DFT-r2SCAN gives YZnAl (#46) a g(E_F) of 0.45 per eV per atom. DFT-r2SCAN predicts that Ba3In2Al2 (#12) has a g(E_F) of 0.53 per eV per atom. DFT-r2SCAN gives La4Rh3Ga16 (#123) a g(E_F) of 0.18 per eV per atom. DFT-r2SCAN gives Nb4Sn2CN (#164) a g(E_F) of 0.42 per eV per atom.